BiMg2HgAl5Te9 (P1) by r2SCAN+rVV10 -> crystallographic density D$_x$ 5.00 g/cc, E$_{compound}$ − E$_{competing}$ phases 34 meV per atom, cohesive energy per atom 3.23 eV per atom
PbO (plumbous oxide) (Aem2) by r2SCAN+rVV10 -> crystallographic density D$_x$ 9.70 g/cc, E$_{compound}$ − E$_{competing}$ phases 14 meV per atom, cohesive energy per atom 4.23 eV per atom; vs experiment: PbO (litharge (tetragonal), P4/nmm): density 9.3 g/cm³; PbO (red, P4/nmm): cohesive energy 3.4214 eV per atom (0 K)
TeO$_2$ (tellurium(IV) oxide) (I4$_1$/a) by r2SCAN+rVV10 -> crystallographic density D$_x$ 6.02 g/cc, E$_{compound}$ − E$_{competing}$ phases 43 meV per atom, cohesive energy per atom 3.81 eV per atom; vs experiment: TeO2 (P41212): density 5.9 g/cm³, cohesive energy 241.8 kcal/mol
FeTa35N18 (Cm) by r2SCAN -> crystallographic density D$_x$ 15.44 g/cc, E$_{compound}$ − E$_{competing}$ phases 30 meV per atom, cohesive energy per atom 7.84 eV per atom, Fermi-level density of states 0.31 per eV per atom
Al1 O6 Pd2 (Pbcn) by r2SCAN -> crystallographic density D$_x$ 6.28 g/cc, E$_{compound}$ − E$_{competing}$ phases 80 meV per atom, cohesive energy per atom 4.34 eV per atom, Fermi-level density of states 0.26 per eV per atom
Nb4 S4 Si1 (I4/mcm) by r2SCAN -> crystallographic density D$_x$ 3.48 g/cc, E$_{compound}$ − E$_{competing}$ phases 108 meV per atom, cohesive energy per atom 5.76 eV per atom, Fermi-level density of states 0.07 per eV per atom
AgGa15O16F16 (P2) by r2SCAN+rVV10 -> crystallographic density D$_x$ 5.54 g/cc, E$_{compound}$ − E$_{competing}$ phases 44 meV per atom, cohesive energy per atom 4.58 eV per atom
Hf8 Te7 (I4mm) by r2SCAN+D4 -> crystallographic density D$_x$ 9.58 g/cc, E$_{compound}$ − E$_{competing}$ phases 110 meV per atom, Fermi-level density of states 0.71 per eV per atom
In1 Ni3 Pt6 Sb6 Sn2 (P$\bar{6}$2m) by r2SCAN -> crystallographic density D$_x$ 11.58 g/cc, E$_{compound}$ − E$_{competing}$ phases 16 meV per atom, cohesive energy per atom 4.47 eV per atom, Fermi-level density of states 0.44 per eV per atom
S3 Sc2 Tl1 (P$\bar{3}$m1) by r2SCAN+rVV10 -> crystallographic density D$_x$ 5.01 g/cc, cohesive energy per atom 5.12 eV per atom, Fermi-level density of states 0.41 per eV per atom
BAsO3 (R3) by r2SCAN+rVV10 -> crystallographic density D$_x$ 3.33 g/cc, cohesive energy per atom 5.44 eV per atom
Nb11 Ru1 Si24 (C222) by r2SCAN -> crystallographic density D$_x$ 5.77 g/cc, E$_{compound}$ − E$_{competing}$ phases 24 meV per atom, cohesive energy per atom 5.77 eV per atom, Fermi-level density of states 0.32 per eV per atom
NaBiO$_3$ (sodium metabismuthate) (R3c) by r2SCAN -> crystallographic density D$_x$ 7.06 g/cc, E$_{compound}$ − E$_{competing}$ phases 44 meV per atom, cohesive energy per atom 3.61 eV per atom; vs experiment: NaBiO3 (R-3): density 6.5 g/cm³ (given as relative density)
Ba2 Ge3 Ru3 (P6$_3$/mcm) by r2SCAN+rVV10 -> crystallographic density D$_x$ 6.28 g/cc, E$_{compound}$ − E$_{competing}$ phases 575 meV per atom, cohesive energy per atom 4.54 eV per atom, Fermi-level density of states 0.61 per eV per atom
TlCl (thallous chloride) (Pm$\bar{3}$m) by r2SCAN+rVV10 -> crystallographic density D$_x$ 7.28 g/cc, E$_{compound}$ − E$_{competing}$ phases -227 meV per atom, cohesive energy per atom 3.03 eV per atom; vs experiment: density 7004 kg/m³ (303 K), cohesive energy 121.7 kcal/mol
Cr2 O12 Ti1 Zr2 (Pbcn) by r2SCAN -> crystallographic density D$_x$ 3.01 g/cc, E$_{compound}$ − E$_{competing}$ phases 44 meV per atom, cohesive energy per atom 6.03 eV per atom
ordered Hf$_{0.5}$Zr$_{1.5}$Pd (P4mm) by r2SCAN -> crystallographic density D$_x$ 9.26 g/cc, cohesive energy per atom 5.73 eV per atom, Fermi-level density of states 0.686 per eV per atom
CaCrO$_4$ (calcium chromate(VI)) (I4$_1$/amd) by r2SCAN+U -> crystallographic density D$_x$ 3.17 g/cc, E$_{compound}$ − E$_{competing}$ phases -159 meV per atom; vs experiment: density 3.22 g/cm³ (293 K)
NaCl-type thorium monosulphide by r2SCAN+rVV10 -> crystallographic density D$_x$ 9.45 g/cc, E$_{compound}$ − E$_{competing}$ phases -147 meV per atom, cohesive energy per atom 6.79 eV per atom, Fermi-level density of states 0.62 per eV per atom; vs experiment: density 9.56 g/cm³ (NaCl type, X-ray density, X-ray diffraction), cohesive energy 6.55 eV per atom (heat of atomization)
RuSbAs (P212121) by r2SCAN -> crystallographic density D$_x$ 8.63 g/cc, E$_{compound}$ − E$_{competing}$ phases 24 meV per atom, cohesive energy per atom 4.25 eV per atom; vs experiment: RuSbAs (loellingite, Pnnm): density 8.45 g/cm³ (298 K)
Ba4 K1 O4 (I4/m) by r2SCAN -> crystallographic density D$_x$ 4.90 g/cc, E$_{compound}$ − E$_{competing}$ phases 96 meV per atom, cohesive energy per atom 4.62 eV per atom
As1 B2 P1 (Pmc2$_1$) by r2SCAN+rVV10 -> crystallographic density D$_x$ 4.21 g/cc, E$_{compound}$ − E$_{competing}$ phases 28 meV per atom, cohesive energy per atom 5.08 eV per atom
Al1 Ba1 La1 O6 Ti1 (P4mm) by r2SCAN -> crystallographic density D$_x$ 6.26 g/cc, E$_{compound}$ − E$_{competing}$ phases 32 meV per atom, cohesive energy per atom 6.60 eV per atom
Ir4 Li3 Te12 Zr2 (P2/m) by r2SCAN+D4 -> crystallographic density D$_x$ 8.16 g/cc, E$_{compound}$ − E$_{competing}$ phases 48 meV per atom, Fermi-level density of states 0.38 per eV per atom
pyrite-type CdS$_2$ by r2SCAN+rVV10 -> crystallographic density D$_x$ 4.66 g/cc, E$_{compound}$ − E$_{competing}$ phases 20 meV per atom, cohesive energy per atom 3.00 eV per atom
As4 P2 Pt2 Rh1 (Pbca) by r2SCAN -> crystallographic density D$_x$ 9.20 g/cc, E$_{compound}$ − E$_{competing}$ phases 84 meV per atom, cohesive energy per atom 4.45 eV per atom, Fermi-level density of states 0.40 per eV per atom
Al1 Cu2 Sr1 (R$\bar{3}$m) by r2SCAN -> crystallographic density D$_x$ 4.75 g/cc, E$_{compound}$ − E$_{competing}$ phases -21 meV per atom, cohesive energy per atom 3.55 eV per atom, Fermi-level density of states 0.44 per eV per atom
Be1 Ca15 O16 (F$\bar{4}$3m) by r2SCAN0 -> crystallographic density D$_x$ 3.60 g/cc, E$_{compound}$ − E$_{competing}$ phases 527 meV per atom
Bi1 O16 Rb4 Sr4 V3 (P$\bar{1}$) by r2SCAN -> crystallographic density D$_x$ 4.66 g/cc, E$_{compound}$ − E$_{competing}$ phases 38 meV per atom, cohesive energy per atom 5.13 eV per atom
TaPt5Zn (P4/mmm) by PBEsol -> crystallographic density D$_x$ 18.49 g/cc, E$_{compound}$ − E$_{competing}$ phases 74 meV per atom, Fermi-level density of states 0.37 per eV per atom
Zn2GaPN4 (I-4) by r2SCAN -> crystallographic density D$_x$ 5.63 g/cc, E$_{compound}$ − E$_{competing}$ phases 12 meV per atom, cohesive energy per atom 4.14 eV per atom
Bi1 Ta2 Ti1 (P4/nmm) by r2SCAN -> crystallographic density D$_x$ 12.06 g/cc, E$_{compound}$ − E$_{competing}$ phases 45 meV per atom, cohesive energy per atom 5.80 eV per atom, Fermi-level density of states 0.95 per eV per atom